Within GGA-PBEsol, trigonal Cu2InAlO4 [P-3m1] (remark: doubtful) is found to have an εs of 9.6. Within GGA-PBEsol, Ca2SbCl [P3m1] is found to have an εs of 11.0. triclinic Al3In2BN6 [P1] was studied in GGA-PBEsol, where its εs equals 11.2. Within GGA-PBEsol, monoclinic ScGa2Al3N6 [C2/m] is found to have an εs of 32.7. B1 CsH was studied in GGA-PBEsol, where its εs equals 9.7. rhombohedral Al3InS6 [R3] was studied in GGA-PBEsol, where its εs equals 16.5. trigonal B2NP [P3m1] was studied in GGA-PBE (remark: doubtful), where its εs equals 9.8. Within GGA-PBEsol, tetragonal AcOCl [P4/nmm] is found to have an εs of 13.7. Al2GaP3 [Cmc21] was studied in GGA-PBE, where its εs equals 11.2. orthorhombic Na2MgSeS [I2_12_12_1] was studied in GGA-PBEsol, where its εs equals 7.0. Within PBEsol+D3(BJ), AlAs (remark: doubtful) is found to have an εs of 11.3. In the lab, AlAs (F-43m) shows a static permittivity of 10.1 (zincblende, 298 K). Within r²SCAN+D4, cubic MgZnIn4O8 [F-43m] is found to have an εs of 9.6.